Calculated properties

r²SCAN predicts that AlSi2C2N (P3m1) has a magnetic moment per atom of 0.00 μB per atom.
r²SCAN+U predicts that ilmenite CoTiO<sub>3</sub> has a magnetic moment per atom of 0.00 μB per atom.
r²SCAN gives orthorhombic Ta<sub>4</sub>SbS (No. 51) a magnetic moment per atom of 0.00 μB per atom.
r²SCAN predicts that monoclinic BaWS<sub>4</sub> (No. 14) has a magnetic moment per atom of 0.00 μB per atom.
r²SCAN+rVV10 predicts that orthorhombic CdZn<sub>3</sub>O<sub>4</sub> (No. 31) has a magnetic moment per atom of 0.00 μB per atom.
GGA-PBEsol gives Nb4Al4Si2C9 (P-3m1) a magnetic moment per atom of 0.00 μB per atom.
r²SCAN predicts that monoclinic La<sub>3</sub>O<sub>3</sub>(O<sub>2</sub>)<sub>2</sub> (No. 8) (remark: the magnetic order is undecided) has a magnetic moment per atom of 0.10 μB per atom.
r²SCAN+rVV10 predicts that BaSnAs2 (I4/mcm) has a magnetic moment per atom of 0.00 μB per atom.
r²SCAN+rVV10 gives rhombohedral GaAl(BO<sub>3</sub>)<sub>2</sub> (No. 148) a magnetic moment per atom of 0.00 μB per atom.
r²SCAN predicts that monoclinic La<sub>16</sub>Au<sub>24</sub>Al<sub>7</sub>I (No. 8) has a magnetic moment per atom of 0.00 μB per atom.
r²SCAN predicts that HoRu2B2 (Fddd) (remark: 4f moments left out) has a magnetic moment per atom of 0.00 μB per atom.
r²SCAN+rVV10 predicts that Mg8Hg7RuSe8S7Cl (Cm) has a magnetic moment per atom of 0.00 μB per atom.